CrB-type niobium monoboride (space group Cmcm) by DFT-r2SCAN -> total magnetic moment per atom 0.00 μ_B/atom
Ca2GaGeN (space group P21/m) by r2SCAN+rVV10 -> total magnetic moment per atom 0.00 μ_B/atom
cubic platinum diarsenide (space group Pa-3) by DFT-r2SCAN -> total magnetic moment per atom 0.00 μ_B/atom
trigonal Mg3Au2Cd (space group P-3m1) by DFT-r2SCAN -> total magnetic moment per atom 0.00 μ_B/atom
triclinic Y24Al7RuO48 (space group P1) by DFT-r2SCAN -> total magnetic moment per atom 0.04 μ_B/atom
trigonal Hf2Ti3N4 (space group P-3m1) by DFT-r2SCAN -> total magnetic moment per atom 0.00 μ_B/atom
hexagonal DyCu3Ga2 (space group P6/mmm) by DFT-r2SCAN (remark: 4f moments left out) -> total magnetic moment per atom 0.00 μ_B/atom
triclinic NaTbP2S6 (space group P-1) by r2SCAN+rVV10 (remark: 4f moments left out) -> total magnetic moment per atom 0.00 μ_B/atom
NiPt2Zn (space group P4/mmm) by DFT-r2SCAN -> total magnetic moment per atom 0.30 μ_B/atom
triclinic CaNbO4 (space group P-1) by DFT-r2SCAN -> total magnetic moment per atom 0.00 μ_B/atom
monoclinic Tl2ZnCl8 (space group C2/m) by r2SCAN+rVV10 -> total magnetic moment per atom 0.00 μ_B/atom
HfPt8 (space group I4/mmm) by DFT-r2SCAN -> total magnetic moment per atom 0.00 μ_B/atom
hexagonal YRh3B2 (space group P6/mmm) by r2SCAN+rVV10 -> total magnetic moment per atom 0.00 μ_B/atom
rhombohedral ZnPtF6 (space group R-3) by r2SCAN+rVV10 -> total magnetic moment per atom 0.00 μ_B/atom
TlNdSe2 (space group R-3m) by DFT-HSE06 (remark: 4f moments left out) -> total magnetic moment per atom 0.00 μ_B/atom
Ba2InSbTe5 (space group Pnma) by r2SCANh -> total magnetic moment per atom 0.00 μ_B/atom